DFT results

CoGa8Lu2 (P4/mmm) by DFT (r2SCAN) → current spin polarization (I_maj − I_min)/(I_maj + I_min) 0.00 %, lowest intraband plasma frequency over all polarization directions 3.54 eV, free-carrier plasma frequency along the direction where it is highest 5.84 eV, ρ × λ 14.4 10⁻¹⁶ Ω m², best-axis resistivity scaling figure of merit ρ0 × λ 11.7 10⁻¹⁶ Ω m², product of bulk resistivity and mean free path along the least favourable axis 27.3 10⁻¹⁶ Ω m²
Ge2TaTi2 (P4/mbm) by DFT (r2SCAN) → current spin polarization (I_maj − I_min)/(I_maj + I_min) 0.00 %, lowest intraband plasma frequency over all polarization directions 3.07 eV, free-carrier plasma frequency along the direction where it is highest 3.81 eV, ρ × λ 18.4 10⁻¹⁶ Ω m², best-axis resistivity scaling figure of merit ρ0 × λ 13.3 10⁻¹⁶ Ω m², product of bulk resistivity and mean free path along the least favourable axis 22.6 10⁻¹⁶ Ω m²
Al3Ir (P6_3/mmc) by DFT (r2SCAN) → current spin polarization (I_maj − I_min)/(I_maj + I_min) 0.00 %, lowest intraband plasma frequency over all polarization directions 3.36 eV, free-carrier plasma frequency along the direction where it is highest 3.60 eV, ρ × λ 27.6 10⁻¹⁶ Ω m², best-axis resistivity scaling figure of merit ρ0 × λ 19.7 10⁻¹⁶ Ω m², product of bulk resistivity and mean free path along the least favourable axis 34.5 10⁻¹⁶ Ω m²
Ti4Ga5Al (P4/m) by DFT (r2SCAN) → current spin polarization (I_maj − I_min)/(I_maj + I_min) 0.00 %, lowest intraband plasma frequency over all polarization directions 2.85 eV, free-carrier plasma frequency along the direction where it is highest 3.78 eV, ρ × λ 16.2 10⁻¹⁶ Ω m², best-axis resistivity scaling figure of merit ρ0 × λ 14.9 10⁻¹⁶ Ω m², product of bulk resistivity and mean free path along the least favourable axis 19.7 10⁻¹⁶ Ω m²
CoTa8 (I4/mmm) by r2SCAN+rVV10 → current spin polarization (I_maj − I_min)/(I_maj + I_min) -14 %, root-mean-square Fermi speed ⟨v_F²⟩^(1/2) 4.38 10⁵ m/s, lowest intraband plasma frequency over all polarization directions 4.27 eV, ρ × λ 9.4 10⁻¹⁶ Ω m², best-axis resistivity scaling figure of merit ρ0 × λ 5.9 10⁻¹⁶ Ω m², product of bulk resistivity and mean free path along the least favourable axis 13.5 10⁻¹⁶ Ω m²
Sr4Se3 (R-3m) by DFT (r2SCAN) → current spin polarization (I_maj − I_min)/(I_maj + I_min) 0.00 %, lowest intraband plasma frequency over all polarization directions 0.50 eV, free-carrier plasma frequency along the direction where it is highest 1.23 eV, ρ × λ 131.7 10⁻¹⁶ Ω m², best-axis resistivity scaling figure of merit ρ0 × λ 95.5 10⁻¹⁶ Ω m², product of bulk resistivity and mean free path along the least favourable axis 547.1 10⁻¹⁶ Ω m²
BMoTc (Cmcm) by DFT (r2SCAN) → current spin polarization (I_maj − I_min)/(I_maj + I_min) 0.00 %, lowest intraband plasma frequency over all polarization directions 4.89 eV, free-carrier plasma frequency along the direction where it is highest 6.94 eV, ρ × λ 7.1 10⁻¹⁶ Ω m², best-axis resistivity scaling figure of merit ρ0 × λ 5.7 10⁻¹⁶ Ω m², product of bulk resistivity and mean free path along the least favourable axis 11.6 10⁻¹⁶ Ω m²
Ba2Si3 (Cmcm) by DFT (r2SCAN) → current spin polarization (I_maj − I_min)/(I_maj + I_min) 0.00 %, lowest intraband plasma frequency over all polarization directions 1.14 eV, free-carrier plasma frequency along the direction where it is highest 4.56 eV, ρ × λ 28.5 10⁻¹⁶ Ω m², best-axis resistivity scaling figure of merit ρ0 × λ 13.0 10⁻¹⁶ Ω m², product of bulk resistivity and mean free path along the least favourable axis 154.7 10⁻¹⁶ Ω m²
TlSn2Se3 (P-3m1) by r2SCAN+rVV10 → current spin polarization (I_maj − I_min)/(I_maj + I_min) 0.00 %, root-mean-square Fermi speed ⟨v_F²⟩^(1/2) 5.01 10⁵ m/s, lowest intraband plasma frequency over all polarization directions 3.52 eV, ρ × λ 19.7 10⁻¹⁶ Ω m², best-axis resistivity scaling figure of merit ρ0 × λ 18.2 10⁻¹⁶ Ω m², product of bulk resistivity and mean free path along the least favourable axis 20.6 10⁻¹⁶ Ω m²
WTe2 (Pmn21) by DFT (r2SCAN) → current spin polarization (I_maj − I_min)/(I_maj + I_min) 0.00 %, lowest intraband plasma frequency over all polarization directions 0.63 eV, free-carrier plasma frequency along the direction where it is highest 1.12 eV, ρ × λ 160.5 10⁻¹⁶ Ω m², best-axis resistivity scaling figure of merit ρ0 × λ 116.0 10⁻¹⁶ Ω m², product of bulk resistivity and mean free path along the least favourable axis 307.2 10⁻¹⁶ Ω m²
N4TaY3 (Cmmm) by DFT (r2SCAN) → current spin polarization (I_maj − I_min)/(I_maj + I_min) 0.00 %, lowest intraband plasma frequency over all polarization directions 4.80 eV, free-carrier plasma frequency along the direction where it is highest 5.38 eV, ρ × λ 15.4 10⁻¹⁶ Ω m², best-axis resistivity scaling figure of merit ρ0 × λ 14.1 10⁻¹⁶ Ω m², product of bulk resistivity and mean free path along the least favourable axis 17.1 10⁻¹⁶ Ω m²
Ti4Cd3 (I4/mmm) by DFT (r2SCAN) → current spin polarization (I_maj − I_min)/(I_maj + I_min) 0.00 %, lowest intraband plasma frequency over all polarization directions 3.32 eV, free-carrier plasma frequency along the direction where it is highest 3.81 eV, ρ × λ 17.3 10⁻¹⁶ Ω m², best-axis resistivity scaling figure of merit ρ0 × λ 14.9 10⁻¹⁶ Ω m², product of bulk resistivity and mean free path along the least favourable axis 25.5 10⁻¹⁶ Ω m²
silver tin diselenide (R-3m) by r2SCAN+rVV10 → current spin polarization (I_maj − I_min)/(I_maj + I_min) 0.00 %, root-mean-square Fermi speed ⟨v_F²⟩^(1/2) 9.48 10⁵ m/s, lowest intraband plasma frequency over all polarization directions 4.57 eV, ρ × λ 19.6 10⁻¹⁶ Ω m², best-axis resistivity scaling figure of merit ρ0 × λ 18.5 10⁻¹⁶ Ω m², product of bulk resistivity and mean free path along the least favourable axis 22.3 10⁻¹⁶ Ω m²
Ge3Pt2 (Pnma) by DFT (r2SCAN) → current spin polarization (I_maj − I_min)/(I_maj + I_min) 0.00 %, lowest intraband plasma frequency over all polarization directions 2.04 eV, free-carrier plasma frequency along the direction where it is highest 4.89 eV, ρ × λ 24.0 10⁻¹⁶ Ω m², best-axis resistivity scaling figure of merit ρ0 × λ 14.8 10⁻¹⁶ Ω m², product of bulk resistivity and mean free path along the least favourable axis 69.6 10⁻¹⁶ Ω m²
Sb3Se4 (C2/m) by r2SCAN+rVV10 → current spin polarization (I_maj − I_min)/(I_maj + I_min) 0.00 %, root-mean-square Fermi speed ⟨v_F²⟩^(1/2) 5.32 10⁵ m/s, lowest intraband plasma frequency over all polarization directions 0.91 eV, ρ × λ 56.0 10⁻¹⁶ Ω m², best-axis resistivity scaling figure of merit ρ0 × λ 31.3 10⁻¹⁶ Ω m², product of bulk resistivity and mean free path along the least favourable axis 221.4 10⁻¹⁶ Ω m²
C2HfTa3 (P-3m1) by DFT (r2SCAN) → current spin polarization (I_maj − I_min)/(I_maj + I_min) 0.00 %, lowest intraband plasma frequency over all polarization directions 2.82 eV, free-carrier plasma frequency along the direction where it is highest 3.37 eV, ρ × λ 22.5 10⁻¹⁶ Ω m², best-axis resistivity scaling figure of merit ρ0 × λ 18.0 10⁻¹⁶ Ω m², product of bulk resistivity and mean free path along the least favourable axis 25.6 10⁻¹⁶ Ω m²
RuZn (P4/nmm) by DFT (r2SCAN) → current spin polarization (I_maj − I_min)/(I_maj + I_min) 0.00 %, lowest intraband plasma frequency over all polarization directions 3.25 eV, free-carrier plasma frequency along the direction where it is highest 3.45 eV, ρ × λ 21.9 10⁻¹⁶ Ω m², best-axis resistivity scaling figure of merit ρ0 × λ 21.3 10⁻¹⁶ Ω m², product of bulk resistivity and mean free path along the least favourable axis 23.1 10⁻¹⁶ Ω m²
BBi2O5 (Cmc2_1) by DFT (r2SCAN) → current spin polarization (I_maj − I_min)/(I_maj + I_min) 0.00 %, lowest intraband plasma frequency over all polarization directions 1.23 eV, free-carrier plasma frequency along the direction where it is highest 2.98 eV, ρ × λ 30.9 10⁻¹⁶ Ω m², best-axis resistivity scaling figure of merit ρ0 × λ 15.6 10⁻¹⁶ Ω m², product of bulk resistivity and mean free path along the least favourable axis 94.3 10⁻¹⁶ Ω m²
SrPd3Zn2 (P6/mmm) by DFT (r2SCAN) → current spin polarization (I_maj − I_min)/(I_maj + I_min) 0.00 %, lowest intraband plasma frequency over all polarization directions 3.58 eV, free-carrier plasma frequency along the direction where it is highest 7.52 eV, ρ × λ 15.8 10⁻¹⁶ Ω m², best-axis resistivity scaling figure of merit ρ0 × λ 8.6 10⁻¹⁶ Ω m², product of bulk resistivity and mean free path along the least favourable axis 27.2 10⁻¹⁶ Ω m²
Y4Sb3Se (Cmmm) by DFT (r2SCAN) → current spin polarization (I_maj − I_min)/(I_maj + I_min) 0.00 %, lowest intraband plasma frequency over all polarization directions 3.55 eV, free-carrier plasma frequency along the direction where it is highest 3.59 eV, ρ × λ 29.2 10⁻¹⁶ Ω m², best-axis resistivity scaling figure of merit ρ0 × λ 28.7 10⁻¹⁶ Ω m², product of bulk resistivity and mean free path along the least favourable axis 29.6 10⁻¹⁶ Ω m²
OsSc2Sn (P4/mmm) by DFT (r2SCAN) → current spin polarization (I_maj − I_min)/(I_maj + I_min) 0.00 %, lowest intraband plasma frequency over all polarization directions 3.72 eV, free-carrier plasma frequency along the direction where it is highest 4.36 eV, ρ × λ 24.4 10⁻¹⁶ Ω m², best-axis resistivity scaling figure of merit ρ0 × λ 18.8 10⁻¹⁶ Ω m², product of bulk resistivity and mean free path along the least favourable axis 28.6 10⁻¹⁶ Ω m²
L12 GeNi3 by DFT (r2SCAN) → current spin polarization (I_maj − I_min)/(I_maj + I_min) 0.00 %, lowest intraband plasma frequency over all polarization directions 1.91 eV, free-carrier plasma frequency along the direction where it is highest 1.91 eV, ρ × λ 25.3 10⁻¹⁶ Ω m², best-axis resistivity scaling figure of merit ρ0 × λ 25.3 10⁻¹⁶ Ω m², product of bulk resistivity and mean free path along the least favourable axis 25.3 10⁻¹⁶ Ω m²
Al3MgNa (I-4m2) by DFT (r2SCAN) → current spin polarization (I_maj − I_min)/(I_maj + I_min) 0.00 %, lowest intraband plasma frequency over all polarization directions 3.42 eV, free-carrier plasma frequency along the direction where it is highest 5.99 eV, ρ × λ 16.3 10⁻¹⁶ Ω m², best-axis resistivity scaling figure of merit ρ0 × λ 12.8 10⁻¹⁶ Ω m², product of bulk resistivity and mean free path along the least favourable axis 35.9 10⁻¹⁶ Ω m²
Nb5Se8Sn (C2/m) by DFT (r2SCAN) → current spin polarization (I_maj − I_min)/(I_maj + I_min) 0.00 %, lowest intraband plasma frequency over all polarization directions 0.88 eV, free-carrier plasma frequency along the direction where it is highest 2.53 eV, ρ × λ 47.7 10⁻¹⁶ Ω m², best-axis resistivity scaling figure of merit ρ0 × λ 25.3 10⁻¹⁶ Ω m², product of bulk resistivity and mean free path along the least favourable axis 152.7 10⁻¹⁶ Ω m²
D022 NbAl3 (I4/mmm) by DFT (r2SCAN) → current spin polarization (I_maj − I_min)/(I_maj + I_min) 0.00 %, lowest intraband plasma frequency over all polarization directions 1.54 eV, free-carrier plasma frequency along the direction where it is highest 1.76 eV, ρ × λ 77.6 10⁻¹⁶ Ω m², best-axis resistivity scaling figure of merit ρ0 × λ 63.7 10⁻¹⁶ Ω m², product of bulk resistivity and mean free path along the least favourable axis 87.0 10⁻¹⁶ Ω m²
Ca3Bi4O12 (Im-3m) by DFT (r2SCAN) → current spin polarization (I_maj − I_min)/(I_maj + I_min) 0.00 %, lowest intraband plasma frequency over all polarization directions 3.04 eV, free-carrier plasma frequency along the direction where it is highest 3.04 eV, ρ × λ 46.1 10⁻¹⁶ Ω m², best-axis resistivity scaling figure of merit ρ0 × λ 46.1 10⁻¹⁶ Ω m², product of bulk resistivity and mean free path along the least favourable axis 46.1 10⁻¹⁶ Ω m²
B19 CdMg by r2SCAN+rVV10 → current spin polarization (I_maj − I_min)/(I_maj + I_min) 0.00 %, root-mean-square Fermi speed ⟨v_F²⟩^(1/2) 11.57 10⁵ m/s, lowest intraband plasma frequency over all polarization directions 6.08 eV, ρ × λ 13.4 10⁻¹⁶ Ω m², best-axis resistivity scaling figure of merit ρ0 × λ 11.6 10⁻¹⁶ Ω m², product of bulk resistivity and mean free path along the least favourable axis 15.6 10⁻¹⁶ Ω m²
MgPd3Sn (Cmcm) by DFT (r2SCAN) → current spin polarization (I_maj − I_min)/(I_maj + I_min) 0.00 %, lowest intraband plasma frequency over all polarization directions 4.61 eV, free-carrier plasma frequency along the direction where it is highest 7.02 eV, ρ × λ 11.8 10⁻¹⁶ Ω m², best-axis resistivity scaling figure of merit ρ0 × λ 8.9 10⁻¹⁶ Ω m², product of bulk resistivity and mean free path along the least favourable axis 21.8 10⁻¹⁶ Ω m²
Sc3Se4 (R-3m) by DFT (r2SCAN) → current spin polarization (I_maj − I_min)/(I_maj + I_min) 0.00 %, lowest intraband plasma frequency over all polarization directions 0.41 eV, free-carrier plasma frequency along the direction where it is highest 2.86 eV, ρ × λ 36.6 10⁻¹⁶ Ω m², best-axis resistivity scaling figure of merit ρ0 × λ 24.7 10⁻¹⁶ Ω m², root-mean-square Fermi speed ⟨v_F²⟩^(1/2) 4.04 10⁵ m/s
SrPt2As2 (P21/c) by r2SCAN+rVV10 → current spin polarization (I_maj − I_min)/(I_maj + I_min) 0.00 %, root-mean-square Fermi speed ⟨v_F²⟩^(1/2) 3.47 10⁵ m/s, lowest intraband plasma frequency over all polarization directions 2.10 eV, ρ × λ 21.6 10⁻¹⁶ Ω m², best-axis resistivity scaling figure of merit ρ0 × λ 13.7 10⁻¹⁶ Ω m², product of bulk resistivity and mean free path along the least favourable axis 39.1 10⁻¹⁶ Ω m²
Pt2Te3 (R-3m) by r2SCAN+rVV10 → current spin polarization (I_maj − I_min)/(I_maj + I_min) 0.00 %, root-mean-square Fermi speed ⟨v_F²⟩^(1/2) 4.51 10⁵ m/s, lowest intraband plasma frequency over all polarization directions 0.99 eV, ρ × λ 43.7 10⁻¹⁶ Ω m², best-axis resistivity scaling figure of merit ρ0 × λ 31.9 10⁻¹⁶ Ω m², product of bulk resistivity and mean free path along the least favourable axis 165.7 10⁻¹⁶ Ω m²
Al2Li6Mg (R-3m) by DFT (r2SCAN) → current spin polarization (I_maj − I_min)/(I_maj + I_min) 0.00 %, lowest intraband plasma frequency over all polarization directions 4.29 eV, free-carrier plasma frequency along the direction where it is highest 5.35 eV, ρ × λ 16.9 10⁻¹⁶ Ω m², best-axis resistivity scaling figure of merit ρ0 × λ 13.2 10⁻¹⁶ Ω m², product of bulk resistivity and mean free path along the least favourable axis 19.7 10⁻¹⁶ Ω m²